tetragonal Nb4N3, +1% biaxial strain in the (001) plane / LDA / density of electronic states g(E) within roughly 0.2 eV on either side of the Fermi level: 0.412 states/eV per atom
YSc3InN5 (space group R3m, rhombohedral) / WC / hole conductivity effective mass (directional harmonic mean): 0.401 m0
MgCd2Zn2S5 (space group R3m, rhombohedral), at 6 GPa / HSE06+D3(BJ)-ATM / calculated band gap: 2.84 eV
Th3Si2 (space group P4/mbm, tetragonal), on the lattice of Th3Ge2 / PBEsol / density of electronic states g(E) within roughly 0.2 eV on either side of the Fermi level: 0.812 states/eV per atom
zinc-blende GaN (space group F-43m, cubic) / r²SCAN / energy relative to wurtzite: 7.11 meV per atom
marcasite-type OsSb2, -1% uniaxial strain along [100] / GLLB-SC / calculated band gap: 0.49 eV [expt.: unstrained OsSb2 (Pnnm): band gap 0.2 eV]
Co4SiGe3 (space group R3, rhombohedral), +3% biaxial strain in the (0001) plane, other dimensions held / PBE / avg. NN distance rNN: 2.350 angstrom / minimum distance from Ge to its nearest neighbors: 2.398 angstrom / distance from Ge to its farthest first-shell neighbor: 2.966 angstrom
NiPd (space group P-6m2, hexagonal) / PBE / formation enthalpy: 0.09 eV/atom
GeSi3O8 (space group Immm, orthorhombic), at 2 GPa / MACE-MPA-0 (machine-learned potential) / volume: 8.4 Å^3/atom
Si3C2Ge (space group P3m1) / PBEsol / density of electronic states g(E) within roughly 0.4 eV on either side of the Fermi level: 0.238 states/eV per atom
SiSn (space group Imm2, orthorhombic), -1.2% biaxial strain in the (001) plane / GFN1-xTB (tight binding) / volume: 26.8 Å^3/atom
CoCu3 (space group R-3m, rhombohedral) / RPBE (remark: doubtful: it includes the strain energy of another functional's geometry) / formation enthalpy: 0.09 eV/atom